First-principles data

[DFT-r2SCAN] Cu3Au3Ta2Se8 (R3m): κ_L along the highest-κ direction at 300 K (r2SCAN, BTE) = 0.66 W/m-K
[DFT-r2SCAN] ScAlO3 (P63cm), temperature: 300: κ_L along the highest-κ direction at 300 K (r2SCAN, BTE) = 17.99 W/m-K, κ_L (avg., isotopically pure, 300 K, r2SCAN-BTE) = 17.66 W/m-K, Γ_4ph/Γ_total of heat-carrying phonons at 300 K (r2SCAN, BTE) = 4.0 %, cutoff MFP giving half of the total lattice thermal conductivity at 300 K by the BTE with the r2SCAN meta-GGA = 64.5 nm, lattice thermal conductivity along the a axis at 300 K from the Boltzmann transport equation with r2SCAN = 17.17 W/m-K, r2SCAN lattice thermal conductivity κ_L in the b direction at 300 K from the phonon Boltzmann equation = 17.17 W/m-K
[DFT-r2SCAN] Ac₂Sn₂O₇ (Fd3̄m, no. 227), temperature: 300, grain: 20: κ_L along the highest-κ direction at 300 K (r2SCAN, BTE) = 6.82 W/m-K, κ_L (avg., isotopically pure, 300 K, r2SCAN-BTE) = 6.85 W/m-K, Γ_4ph/Γ_total of heat-carrying phonons at 300 K (r2SCAN, BTE) = 9.9 %, cutoff MFP giving half of the total lattice thermal conductivity at 300 K by the BTE with the r2SCAN meta-GGA = 79.2 nm, lattice thermal conductivity along the a axis at 300 K from the Boltzmann transport equation with r2SCAN = 6.82 W/m-K, r2SCAN lattice thermal conductivity κ_L in the b direction at 300 K from the phonon Boltzmann equation = 6.82 W/m-K
[DFT-r2SCAN] Ge4Se (Immm), temperature: 300 (remark: without scattering by electrons): κ_L along the highest-κ direction at 300 K (r2SCAN, BTE) = 16.88 W/m-K, κ_L (avg., isotopically pure, 300 K, r2SCAN-BTE) = 11.07 W/m-K, lattice thermal conductivity along the a axis at 300 K from the Boltzmann transport equation with r2SCAN = 4.81 W/m-K, r2SCAN lattice thermal conductivity κ_L in the b direction at 300 K from the phonon Boltzmann equation = 16.88 W/m-K, lattice thermal conductivity κ_L in the c direction at 300 K from the phonon BTE with the r2SCAN functional = 8.80 W/m-K